Computed values

Task: estimate the r²SCAN+rVV10 with HSE06 band edges result for Te vacancy in Ga2TeS2 in I41md (remark: further charges may be stable).
Answer: emission width at 300 K (hole capture at charge -1) 0.39 eV

Q: What does r²SCAN with HSE06 band edges give for Nb(Ti) in Al4TiO8 in C2/m, no. 12 (remark: further charges may be stable)?
A: The emission width at 300 K (hole capture at charge 0) is 0.61 eV.

Q: What does r²SCAN with HSE06 band edges give for Al(Hf) in Hf7ZrO16 in P-1, no. 2 (site multiplicity 2, Wyckoff letter i, coordinates 0.33, 0.09, 0.97)?
A: The emission width at 300 K (electron capture at charge 0) is 0.68 eV.

Task: estimate the r²SCAN with HSE06 band edges result for N(S) in olivine-type magnesium thioaluminate (Wyckoff 4c, x = 0.42, y = 0.25, z = 0.29) (remark: further charges may be stable).
Answer: emission width at 300 K (electron capture at charge 0) 0.61 eV

Task: estimate the r²SCAN+rVV10 with HSE06 band edges result for Co(Mg) in B8 magnesium telluride.
Answer: emission width at 300 K (hole capture at charge -1) 0.28 eV

Task: estimate the r²SCAN with HSE06 band edges result for Mo(Ca) in double perovskite Sr2CaMoO6 (remark: further charges may be stable).
Answer: emission width at 300 K (hole capture at charge +3) 0.62 eV

Task: estimate the r²SCAN with HSE06 band edges result for Ca on Dy's site in Dy2O3 in P-3m1.
Answer: emission width at 300 K (electron capture at charge 0) 0.61 eV

Q: What does r²SCAN with HSE06 band edges give for Zn(As) in SrZn2As2 in P-3m1, no. 164?
A: The emission width at 300 K (hole capture at charge -1) is 0.28 eV.

Task: estimate the r²SCAN with HSE06 band edges result for F(O) in TiSi2O6 in C2/c, no. 15 (8f site, fractional coordinates 0.14, 0.24, 0.22) (remark: further charges may be stable).
Answer: emission width at 300 K (hole capture at charge 0) 0.69 eV

Task: estimate the r²SCAN with HSE06 band edges result for Ca(Ge) in Ca5Ge3O11 in P-1, no. 2 (site multiplicity 2, Wyckoff letter i, coordinates 0.45, 0.43, 0.27) (remark: further charges may be stable).
Answer: emission width at 300 K (electron capture at charge -1) 0.70 eV

Task: estimate the r²SCAN with HSE06 band edges result for Pt(i) in magnesium oxide in Fm-3m, no. 225 (remark: further charges may be stable).
Answer: emission width at 300 K (electron capture at charge +1) 0.78 eV

Q: What does r²SCAN with HSE06 band edges give for Li(i) in t-zirconia (remark: further charges may be stable)?
A: The emission width at 300 K (hole capture at charge 0) is 0.62 eV.